Simulation summary

Formula & Symmetry & System & Functional & Remark & Result \\
\hline
amorphous Ga-Zn oxide (Ga:Zn = 2:1) & - & Ga atom (bonded to 4 O; 3.51 Å from the defect) at an O vacancy (charge 0; the missing O was bonded to 2 Ga and 1 Zn; nearest metals Ga at 1.7 Å, Zn at 1.7 Å, Ga at 2.4 Å, Ga at 3.2 Å and Ga at 3.5 Å) & r²SCAN & not checked against measurements; a learned potential made the glass; with the core hole its sign may differ & initial-state ΔBE(Ga 1s) vs. the Ga mean in the defect-free film 0.14 eV; Ga 1s BE shift (initial state only, same atom, defective minus pristine) 0.12 eV \\
non-defective Si–O bond near the interface of amorphous SiO$_{2}$ on the β-Ga$_{2}$O$_{3}$($\bar{2}$01) surface & - & 1.7 Å into the amorphous SiO2 from interface 1, total charge 0, reaction: Si-O + HF → Si-F + H-O & r²SCAN & one path at one site in one model; the bonds that change differ from those named; an end point may not be fully relaxed; the reactants have a lower arrangement; not checked against measurements & energy difference between final and initial states, E$_{f}$ − E$_{i}$ -1.04 eV \\
amorphous In-Ga-Zn-O (In:Ga:Zn = 1:4:1) & - & In atom (bonded to 5 O at 2.11 to 2.23 Å), defect-free, melt-quenched sample 4 & HSE06 on r2SCAN geometries & such values missed their lab check, which had only other elements; a learned potential made the glass & C_Q(¹¹⁵In) -158 MHz \\
non-crystalline Ga-Zn oxide of metal composition Ga:Zn = 5:1 & - & O atom (neighbours Ga at 1.88 Å (which has 4 O), Ga at 1.94 Å (3 O), Ga at 1.94 Å (5 O), Zn at 2.47 Å (5 O); 2.66 Å from the defect) at interstitial H (charge -1; as H on metal; nearest metals Ga at 1.5 Å, Zn at 2.1 Å, Ga at 2.5 Å, Ga at 2.8 Å and Ga at 2.9 Å) & LAK ΔSCF on r2SCAN geometries & not checked against measurements; a learned potential made the glass; usually not the lowest form at this charge; without the cell's charged background, about 0.2 eV higher per unit of positive charge & O 1s core-level binding energy shift relative to the O average in the defect-free film 0.22 eV \\
non-crystalline In-Ga oxide of metal composition In:Ga = 1:5 & - & Ga atom (bonded to 5 O; 3.46 Å from the defect) at an O vacancy (charge 0; the missing O was bonded to 3 Ga; nearest metals Ga at 1.7 Å, Ga at 2.2 Å, Ga at 2.2 Å, Ga at 3.4 Å and Ga at 3.5 Å) & r²SCAN & such values missed their lab check; a learned potential made the glass; includes a lasting rearrangement of the glass & gallium-71 quadrupolar coupling C_Q 13.3 MHz; electric field gradient asymmetry parameter 0.58 \\
gaseous Mo(EtCp) & - & name: (ethylcyclopentadienyl)molybdenum & binary-encounter-Bethe (BEB) theory on G0W0 levels//ωB97X-D3(BJ) & not checked against measurements & total ionization cross section at an incident electron energy of 50 eV 25.4 Å²; total ionization cross section at an incident electron energy of 70 eV 26.1 Å²; total ionization cross section at an incident electron energy of 100 eV 24.9 Å²; total ionization cross section at an incident electron energy of 200 eV 19.3 Å²; total ionization cross section at an incident electron energy of 500 eV 11.2 Å²; total ionization cross section at an incident electron energy of 1000 eV 6.72 Å² \\
Al atom inserted into amorphous Hf$_{2}$Si$_{2}$O$_{5}$N$_{2}$ & - & defect charge +1, ensemble average over cells & r²SCAN & a learned potential made the glass; charge or spin leaves the guest in some cells & q$_{Bader}$(Al) at the starting point of migration 2.56 e; M$_{tot}$ at the migration IS 0.0 Bohr magnetons; nearest-neighbor distance of Al in the initial state of migration 1.73 angstrom; strain energy of the glass in the initial state of migration 7.75 eV \\
aqueous conversion of [TiO(C2H4O2)2(H2O)3]²⁺ (distorted octahedral, singlet, ligand bound by 2 carboxyl O, protonated at carboxyl O ×2) to [Ti(C2H3O2)(C2H4O2)(OH)(H2O)3]²⁺ (pentagonal bipyramidal, singlet, ligand bound by 3 carboxyl O, protonated at carboxyl O) & - & balanced by liquid water; ligand, in any protonation state: acetate & ωB97M-V/SMD//B3LYP-D4 with no outer waters & not checked against measurements & standard Gibbs free energy change at 25 °C 7.3 kJ mol⁻¹ \\
orthorhombic Ni$_{2}$Si & Pnma, #62 & Y dopant on a Ni site, energetically preferred site among the inequivalent ones & r²SCAN & - & q$_{Bader}$(Y) 1.51 e; magnetic moment on the Y atom 0 Bohr magnetons; defect relaxation volume 19.3 Å3; nearest Y–Ni separation 2.65 angstrom; nearest Y–Si separation 2.66 angstrom \\
decomposition of MoBr$_{4}$* to MoBr$_{3}$* + Br* over silicon-terminated Mo$_{3}$Si(110) with preadsorbed iodine (5.9 atoms/nm²) & - & simulation cell of 1.35 nm² in the surface plane & optB88-vdW//rev-vdW-DF2 & the same calculation in rev-vdW-DF2 missed its lab check on clean surfaces' barriers; any barrier to entering the layer is left out & E$_{TS}$ − E(gas-phase reactant) 0.01 eV \\
Cl interstitial in amorphous InGaZnO$_{4}$ (cooling rate 270 K/ps) & - & where the charge -1 state is a chloride ion with Cl bound to one In at 2.53 Å and another at 2.71 Å, Fermi energy at the conduction band edge, relative to half a Cl$_{2}$ molecule & HSE06 (relaxed in HSE06) & a learned potential made the glass; not checked against measurements; one site in one model & E^f (q = -1) -1.79 eV \\
isolated slab with 6 metal-atom layers built from bulk ferroelectric Pca21 ZrO$_{2}$ in the (001) orientation & - & polar axis c, 1×2 cell, with 2 × (OH⁻ added on the positive face and H⁺ added on the negative face), doped with 1 La for Zr and 1 interstitial H per 53 Å² cell, dopants in the middle layers & r2SCAN+rVV10 & not checked against measurements; includes a rearrangement of a face; sensitive to the arrangement of H; its sign can depend on which middle layer the dopants took & change in the vacuum level difference across the slab relative to the undoped slab (positively polarised face minus negatively polarised face) -1.05 eV \\
gas-phase formation of MoBrCl$_{3}$ and HCl from MoCl$_{4}$ and HBr by protonolysis & - & - & ωB97M-V//ωB97X-D3(BJ) & - & Eckart tunnelling factor κ at 100 °C for the highest TS 1; Eckart tunnelling factor κ at 200 °C for the highest TS 1; Eckart tunnelling factor κ at 300 °C for the highest TS 1; Eckart tunnelling factor κ at 400 °C for the highest TS 1 \\
reaction chd* → cyclo[CH2CHCHCHCHCH]* + H* on Rh(111) precovered with 1.9 acac per nm² & - & 1.57 nm² cell, acac: acetylacetonate, chd: 1,3-cyclohexadiene & harmonic transition-state theory on r2SCAN+rVV10//rev-vdW-DF2 & the same calculation in rev-vdW-DF2 missed its lab check on clean surfaces' barriers; any barrier to entering the layer is left out; the slab's lower magnetic state isn't used; may be too fast, as any rise to the separated fragments isn't counted & log10 of the probability of reaction per impinging gas molecule at 300 °C, provided the layer does not block it 0.0 \\
a single Au adatom on monolayer 1T-PtSe2 & - & unreacted with the surface & GGA-PBEsol & the same calculation in r2SCAN+rVV10 missed its lab check & binding energy relative to the free atom (positive = bound) 1.70 eV \\
AlSb (F-43m) at 6.25% Zn occupancy of the Al site (1.1×10²¹ Zn atoms per cm³) & - & periodically repeated neutral impurity, at the pure host's r2SCAN+rVV10 lattice constants, SOC not included & r²SCAN & not checked against measurements & rigid-band Fermi energy measured downward from the valence band edge of the dopant-free host at matched hole density 0.272 eV; rigid-band DOS at E$_{F}$ of the host at the same p-type carrier concentration 6.2e+21 per eV per cm³ \\
reaction Rh(CH2CHCH2)(CO)2* → Rh(CO)2* + CH2CHCH2* on Si-terminated MnP-type RhSi(011) (axes b < a < c) precovered with 12.6 H per nm² & - & simulation cell of 1.58 nm² in the surface plane & optB88-vdW//rev-vdW-DF2 & the same calculation in rev-vdW-DF2 missed its lab check on clean surfaces' barriers; the layer rearranges into a higher form than its reference, and a lower one may exist; the surface itself rearranges; only an estimate, as no saddle converged & transition-state energy relative to the adsorbed reactant 0.40 eV \\
clean Si(001)-(2×1) apart from the reaction site & - & reaction SiH2Cl* → SiHCl* + H* (decomposition of an adsorbed fragment; the group's H moves to a surface Si atom that is three or more bonds from its site, and its Si atom bonds to a surface Si atom that is two bonds from its site) at the two atoms of one dimer (Ge-SiH2Cl and Ge-Cl), 2.36 nm² slab cell & transition-state theory on HSE06-D3(BJ)//r2SCAN+rVV10 & r2SCAN+rVV10 missed its lab check on barriers; a lower path may exist; may be too high, as neighbouring dimers tilt alike at a saddle; other bonds change too; the reference surface relaxed to a lower form & log k (base 10, s⁻¹), 400 °C 1.3; log k (base 10, s⁻¹), 600 °C 3.8; log k (base 10, s⁻¹), 800 °C 5.5; log k (base 10, s⁻¹), 1000 °C 6.6 \\
monoclinic HfO$_{2}$ & P2$_{1}$/c, #14 & Rh dopant on a Hf site, charge +1, spin 1, about C1 symmetry, nucleus: O with 1 Rh at 1.84 Å and 2 Hf at 2.31 to 2.33 Å, 1.84 Å from the atom with the most spin & PBEsol on HSE06 geometries & the sign means little, as η is near 1 & ¹⁷O nuclear quadrupole coupling e²Qq/h 2.76 MHz \\
I adatom on a freestanding 2H-MoTe$_{2}$ monolayer & - & - & r2SCAN+rVV10 & not checked against measurements & neutral defect formation energy relative to bulk I 0.54 eV \\
amorphous Ru35Ti65 & - & melt-quenched & LDA on PBEsol geometries & one sample is partly crystalline; a learned potential made the glass & DOS at the Fermi level 1.1 states/(eV atom) \\
fluorite CaF$_{2}$ & - & La-Na pair ($\mathrm{La_{Ca}}$–$\mathrm{Na_{Ca}}$), lowest-energy configuration for each charge state & r²SCAN & the supercell may bias an open shell's anisotropy; not checked against measurements & (dE_f/dε_∥)_min over orientations, (001) biaxial strain, tension positive, q = -1, E$_{F}$ = E$_{VBM}$ -146 meV/%; upper bound over defect orientations of the formation energy change per unit tensile biaxial strain in the (001) plane, charge -1, Fermi level at VBM -116 meV/%; strain derivative of the defect formation energy for uniaxial stress along [110] (tensile strain positive), charge state -1, E$_{F}$ at the VBM, minimum over defect orientations -46 meV/%; maximum strain derivative of the defect formation energy over orientations, uniaxial tension along [110], charge state -1, Fermi level at the VBM -27 meV/% \\
the reaction Hf(CH3)* → Hf(CH2)* + H* on Si-terminated HfSi(210) (axes b < c < a) & - & - & r2SCAN+rVV10//rev-vdW-DF2 & this method puts whole depositions too far uphill & reaction energy at infinite separation of the adsorbed species 0.56 eV \\
isolated Na atom on Cl–Si(111) with one Cl bonded to every outermost Si atom & - & - & transition-state theory on rev-vdW-DF2 with r2SCAN+rVV10's prefactor & the same calculation in r2SCAN+rVV10 missed its lab check on barriers; only a scale, as the barrier is under 3 kT & jump rate per path along the easiest diffusion direction at 400 °C 2.9e+11 s⁻¹ \\
anatase TiO2 & I41/amd & N on O's site, net spin 2 μB at charge +3 and 1 μB at charge +2, in a metastable form at charge +3 & r²SCAN & one charge is never the lowest (negative U); a lower electronic state was found; such energies were too low in their lab check & vertical emission energy for radiative capture of an electron by the defect in charge state +3 0.53 eV \\
F_S defect in freestanding single-layer 2H-MoS$_{2}$ at +2% biaxial strain & - & - & HSE06 & the spin is unsure; such sites, shapes and spins missed their lab check & net spin polarization N_↑ − N_↓ in the -1 charge state 2 Bohr magnetons \\
gaseous Fe(C12H20P)2 (C12H20P has SMILES CCc1[p-]c(CC)c(CC)c1CC) & - & from the C2/c polymorph, 4 formula units per primitive cell & rev-vdW-DF2 & - & permanent dipole moment 0.24 D; mean Fe-P bond length 2.293 angstrom; mean Fe-C bond length 2.068 angstrom \\
α-PbO$_{2}$-structured TiO$_{2}$ with 1 Ti replaced by In and 1 O replaced by F in a cell of 16 formula units & - & minimum-energy configuration among those examined, symmetry P1, at zero applied stress & r2SCAN+rVV10 & not checked against measurements; the α-PbO2-type cell's phonons weren't tested & lattice constant along the shortest axis 4.559 angstrom; intermediate lattice parameter 4.920 angstrom; largest of the lattice constants a, b and c 5.529 angstrom; formula unit volume V$_{fu}$ 31.01 Å3; Δr$_{max}$ from ideal atomic positions 0.21 angstrom \\
interstitial oxygen near the interface between amorphous HfO$_{2}$ and the underlying amorphous InGaZnO$_{4}$ & - & 3.2 Å into the amorphous HfO2 from interface 2, bonded to 1 Hf + 1 O at charge +2, bonded to 1 Ga + 2 In + 1 Zn at charge -2 & HSE06 & one site in one model; the defect moves or rebonds away from this site; not converged with the cell's size; its depth differs with its charge; this method missed its lab check & ε(0/-2) − E$_{VBM}$, a-HfO$_{2}$ 1.31 eV; thermodynamic transition level (0/-2), energy below the conduction band minimum of amorphous HfO$_{2}$ 4.24 eV \\
α-Al2O3 & R-3c & Cl on O's site next to Zr on Al's site, charge 0, spin 1, about C1 symmetry, nucleus: Al with 6 O at 1.85 to 2.01 Å, 3.47 Å from the atom with the most spin & HSE06 & the ground state is unsure & ²⁷Al C$_{Q}$ -6.24 MHz; asymmetry parameter η 0.30; net spin within the atom's Voronoi cell 0.005 electrons; site-projected net spin of s character (PAW sphere) 0.002 electrons; atomic p spin population ρ$_{p}$ (PAW sphere) 0.002 electrons; N$_{d}$↑ − N$_{d}$↓ in the atom's PAW sphere 0.001 electrons \\
a-ZnSnO$_{3}$ & - & reaction Sn-O + NH3 → Sn-NH2 + H-O of one molecule with one Sn-O bond, at one 1.96 Å bond between the attacked Sn (bonded to 5 O) and the leaving O (bonded to 1 Sn and 2 Zn, at 110° and 112° to the bond), selected for its low transition state & transition-state theory on r2SCAN+rVV10 & not checked against measurements; a learned potential made the glass; other bonds change too; may be several orders of magnitude too high; the search is unsure in glasses with a metal; rough, as the saddle's unstable mode wasn't resolved; the attacked bond doesn't fully break; a higher saddle may lie on the way; no tunnelling or back reaction & intrinsic rate constant at 25 °C with the molecule in place at the bond (log10 of the value in s⁻¹) 5.1 \\
bare Al(111) & - & band of the skeletal bend at CH bonded to two C and Ru (mixed with the bend of CH bonded to two C and Ru; skeletal bend at Ru bonded to four Al and five C; the higher in wavenumber of 2 such; 2 modes per cell) at the reacting site after the step RuCp2 → Ru(C5H5)* + C5H5*, 1.1 nm² cell & r2SCAN+rVV10 & not checked against measurements; the product may have lower forms & IR band intensity per simulation cell (electric field along the surface normal) 0.0 km/mol \\